Computed values

Ir2PdNiGe4 [Pm] by vdW-DF-cx => E_form -0.31 eV/atom
Sn2W2S7Se [Pm, no. 6] by PBE+D3(BJ) => E_form -0.39 eV/atom
zinc tantalum oxide Zn2Ta2O7 [Fd-3m, no. 227] by PBE => E_form -2.17 eV/atom
scandium lutetium oxide ScLuO3 [P3m1, no. 156] by PBE => E_form -3.51 eV/atom
cesium neodymium titanium oxide CsNdTi2O6 [P4/mmm, no. 123] by MACE-MPA-0 (machine-learned potential) => E_form -3.01 eV/atom
LiCa2GaO4 [P4/mmm] by PBE => E_form -2.07 eV/atom
TaNbW2 [F-43m] by r2SCAN => E_form -0.07 eV/atom
Re-Co-Pt compound Re3Co3Pt2 [Amm2, no. 38] by WC (remark: doubtful: it includes the strain energy of another functional's geometry) => E_form -0.04 eV/atom